First-principles data

Calculations on Tiᵢ in diamond cubic Si (lowest-energy structure taken separately for each charge) with hybrid DFT (HSE06) yield a change in defect formation energy at -1.5% volumetric strain under hydrostatic deformation, charge state +2, Fermi level at the VBM of 102 meV, a change in defect formation energy at +1.5% volumetric strain under hydrostatic deformation, charge state +2, Fermi level at the VBM of -98 meV, an E_f(ε) − E_f(0) for charge state q = +2 with EF at the VBM, biaxial strain ε = -2% in the (001) plane, most favorable orientation of 359 meV, a strain-induced shift in formation energy for the lowest-energy defect orientation, uniaxial stress along [110], -1% strain, q = +2, EF = E_VBM of 185 meV and a strain-induced shift in formation energy for the lowest-energy defect orientation, uniaxial stress along [110], +1% strain, q = +2, EF = E_VBM of 37 meV.

With hybrid DFT (HSE06), we obtain for Al_Zn-Li_Zn in GaInO₄Zn (P2/m) (cation-ordered phase, lowest-total-energy configuration at each defect charge) (remark: the supercell may bias an open shell's anisotropy; not checked against measurements) a change in defect formation energy at -1.5% volumetric strain under hydrostatic deformation, charge state +1, Fermi level at the VBM of -72 meV, a change in defect formation energy at +1.5% volumetric strain under hydrostatic deformation, charge state +1, Fermi level at the VBM of 61 meV, a strain-induced shift in formation energy under -2% in-plane biaxial strain on (001), q = +1, EF = E_VBM of -286 meV, a strain-induced shift in formation energy under +2% in-plane biaxial strain on (001), q = +1, EF = E_VBM of 241 meV, a ΔEf (q = +1, EF = E_VBM) at -1% strain under uniaxial stress along [100] of -31 meV and a ΔEf (q = +1, EF = E_VBM) at +1% strain under uniaxial stress along [100] of 29 meV.

Calculations on N_C-Vac_C in 4H-CSi (lowest-energy structure taken separately for each charge) with hybrid DFT (HSE06) (remark: not checked against measurements) yield a change in defect formation energy at -1.5% volumetric strain under hydrostatic deformation, charge state +1, Fermi level at the VBM of -114 meV, a change in defect formation energy at +1.5% volumetric strain under hydrostatic deformation, charge state +1, Fermi level at the VBM of 102 meV, a strain-induced shift in formation energy under -2% in-plane biaxial strain on (001), q = +1, EF = E_VBM of -347 meV, a strain-induced shift in formation energy under +2% in-plane biaxial strain on (001), q = +1, EF = E_VBM of 295 meV, a strain-induced shift in formation energy for the lowest-energy defect orientation, uniaxial stress along [100], -1% strain, q = +1, EF = E_VBM of -104 meV and a strain-induced shift in formation energy for the lowest-energy defect orientation, uniaxial stress along [100], +1% strain, q = +1, EF = E_VBM of 28 meV.

Calculations on interstitial O next to interstitial O in monoclinic HfO2 (P21/c) (in its lowest form at each charge) with hybrid DFT (HSE06) (remark: not checked against measurements) yield a change in defect formation energy at -1.5% volumetric strain under hydrostatic deformation, charge state +2, Fermi level at the VBM of 166 meV, a change in defect formation energy at +1.5% volumetric strain under hydrostatic deformation, charge state +2, Fermi level at the VBM of -182 meV, a strain-induced shift in formation energy under -2% in-plane biaxial strain on (001), q = +2, EF = E_VBM of 159 meV, a strain-induced shift in formation energy under +2% in-plane biaxial strain on (001), q = +2, EF = E_VBM of -178 meV, a ΔEf (q = +2, EF = E_VBM) at -1% strain under uniaxial stress along [100] of 8 meV and a ΔEf (q = +2, EF = E_VBM) at +1% strain under uniaxial stress along [100] of -10 meV.

Calculations on F_O-F_O in α-Al₂O₃ (lowest-energy structure taken separately for each charge) with hybrid DFT (HSE06) (remark: not checked against measurements) yield a formation energy relative to the unstrained crystal at -1.5% hydrostatic volume strain, defect charge 0 of 253 meV, a formation energy relative to the unstrained crystal at +1.5% hydrostatic volume strain, defect charge 0 of -257 meV, a formation enthalpy change of the defect in charge state 0 with -2% equibiaxial strain in the (001) plane of 687 meV, a formation enthalpy change of the defect in charge state 0 with +2% equibiaxial strain in the (001) plane of -780 meV, a change in defect formation energy at -1% strain under uniaxial stress along [100] for charge state 0, most favorable orientation of 72 meV and a change in defect formation energy at +1% strain under uniaxial stress along [100] for charge state 0, most favorable orientation of -163 meV.